[r²SCAN] orthorhombic Mo2VSi [#40]: average interband contribution to Im(ε) in the 800–2500 nm range = 46
[r²SCAN] Y3TiPt12 [P4/mmm]: average interband contribution to Im(ε) in the 800–2500 nm range = 23
[r²SCAN] trigonal SnInRh4Ba2 [#164]: average interband contribution to Im(ε) in the 800–2500 nm range = 34
[r²SCAN] orthorhombic AlGaCuTa [#47]: average interband contribution to Im(ε) in the 800–2500 nm range = 13